Simulation summary

Formula, Symmetry, Case, Method, Calculated band gap [eV]
BaTiN2, P4/nmm, using the BaHfN2 cell parameters, optPBE-vdW, 0.79